First-principles data

| Compound | Symmetry | Case | Theory | Remark | Result |
|---|---|---|---|---|---|
| HfW2GeO8 | Immm, orthorhombic | - | PBEsol | - | ΔEf -2.19 eV per atom |
| CuAl3 | C2/m, monoclinic | Ga replacing Al (next to 8 Al and 4 Cu), site fraction 1/27 | PBEsol | - | substitution energy 0.04 eV |
| MgZnSe2 | P3m1, trigonal | neutral Zn monovacancy (site 1 of 3), 36-site supercell | PBE | - | mean outward relaxation of the nearest neighbours around the defect 0.076 angstrom; greatest distance moved by any host atom 0.209 angstrom |
| RuCuAl4 | I422 | (100) surface, 11.9 Å film | r2SCAN | - | calculated bandgap 0.00 eV |
| AgBiPCl | R3m, rhombohedral | - | r²SCAN+D3(BJ) | - | unit cell dimension a 3.906 angstrom; unit-cell parameter c 21.20 angstrom; crystallographic density Dx 6.814 g/cc; mean NN distance 2.714 angstrom; avg. interlayer spacing 7.067 angstrom |
| Ta3Pb | Pm-3n, cubic | Hf replacing Ta, site fraction 1/24 | PBE | doubtful | density of states N(E) averaged over approximately EF ± 0.4 eV 0.914 states/eV per atom |
| InAlGaAs3 | C2221, orthorhombic | (110) facet, 5.5 Å thick film | PBEsol | doubtful: the gap is so narrow that the bands may be crossed or inverted | calculated min. direct gap 0.380 eV |
| TiNbAl6 | C2/m, monoclinic | - | PBEsol | - | density of states N(E) averaged over approximately EF ± 0.4 eV 0.320 states/eV per atom |
| HfTiSi2 | Pmn21, orthorhombic | - | PBEsol | - | volume per atom 15.6 Å^3/atom |
| W2Mo | I4/mmm, tetragonal | (001) facet, 18.9 Å thick film | r2SCAN | - | calculated bandgap 0.00 eV |
| Sn4TeS3Se4 | P3m1, trigonal | 2D form, 2 monolayers | r2SCAN | - | calculated min. direct gap 0.966 eV |
| LaY3P4 | I4/mmm, tetragonal | (100) facet, 8.7 Å thick film | PBE | - | E_surf 0.66 J/m2 |
| vacancy-ordered double perovskite cesium hexachloromolybdate(IV) | - | (111) facet, 12.2 Å thick film | PBE | - | E_surf 0.06 J/m2 |
| GaAlAs2 | P3m1, trigonal | (11-20) facet, 4.0 Å thick film | PBE | - | CBM depth below vacuum 3.77 eV |
| WSiC2 | P63mc | neutral W-on-Si antisite, 32-atom cell | PBE | - | density of states N(E) averaged over approximately EF ± 0.4 eV 0.411 states/eV per atom |
| GaAlP2 | P3m1, trigonal | (11-20) facet, 3.9 Å thick film | PBE | - | CBM depth below vacuum 3.78 eV |
| SnGe2S3Se3 | P31m, trigonal | 2D form, 1L | LDA | doubtful | CBM depth below vacuum 5.70 eV |
| rutile VO2 | P42/mnm | - | PBEsol | - | density of states N(E) averaged over approximately EF ± 0.2 eV 0.503 states/eV per atom; spin polarization near the Fermi level 83.25 %; maximum spin magnetic moment on a single atom 0.801 μB |
| In2Al8P5As5 | Cm, monoclinic | - | MACE-MPA-0 (machine-learned potential) | - | Voigt–Reuss–Hill shear modulus 36.32 GPa; isotropic Young's modulus in the Voigt–Reuss–Hill (VRH) scheme 95.01 GPa; highest Gamma-point phonon wavenumber of the calculated cell 418.3 cm^-1; Poisson's ratio (Voigt–Reuss–Hill average) 0.308; empirical-model Hv 5.484 GPa; longitudinal acoustic velocity (polycrystalline average) 6.096 km/s |
| CdTe | - | (110) film, about 9 Å thick, with S for the outermost Te | PBEsol | - | mean NN distance 2.580 angstrom; vertical distance between the top and bottom atoms 6.430 angstrom; shortest interatomic distance between a substituted site and the remainder of the film 2.496 angstrom |
| titanium(II) sulfide | P-6m2, hexagonal | (11-20) facet, 6.4 Å thick film | LDA | doubtful: it includes the strain energy of another functional's geometry | E_surf 2.06 J/m2 |
| Ga2AlAs2Sb | Imm2 | - | r²SCAN+D4 | - | calculated largest eigenvalue gap in the neighborhood of the Fermi level 0.905 eV; calculated electronic gap between occupied and empty levels 0.905 eV |
| Na2MnCl4 | Pbam, orthorhombic | (010) facet, 17.6 Å thick film | PBEsol | - | total magnetic moment per atom 0.71 μ_B/atom |
| Al3As2Sb | P3m1, trigonal | (11-20) facet, 10.3 Å thick film | PBEsol | - | CBM depth below vacuum 4.57 eV |